At the rev-vdW-DF2 level, one Ir atom filling a single Co vacancy 4.3 Å beneath the Co/Si-terminated (100) facet of CoSi shows a h_Ir above the clean-surface top atomic plane of -4.30 Å, an off-site displacement of Ir of 0.05 Å, a closest iridium–silicon contact distance of 2.40 Å, a closest iridium–cobalt contact distance of 2.74 Å, a Bader charge on Ir of -1.65 e and a maximum displacement of the host atoms of 0.13 Å.

According to rev-vdW-DF2, one Ir dopant atom occupying a lattice site in the surface plane of FM Ni(111) has a h_Ir above the clean-surface top atomic plane of 0.04 Å, an off-site displacement of Ir of 0.04 Å, a closest iridium–nickel contact distance of 2.49 Å, a Bader charge on Ir of -0.41 e, a change in slab magnetic moment of 0.0 μ_B and a maximum displacement of the host atoms of 0.04 Å.

According to rev-vdW-DF2, CuAl2(001) (θ phase, Al termination) with Ir on one top-plane Al site (Ir shifts off the site during geometry optimization) (remark: run without spin, though it may be magnetic) has a h_Ir above the clean-surface top atomic plane of -0.40 Å, an off-site displacement of Ir of 0.90 Å, a closest iridium–aluminum contact distance of 2.44 Å, a closest iridium–copper contact distance of 2.83 Å, a Bader charge on Ir of -3.03 e and a maximum displacement of the host atoms of 0.88 Å.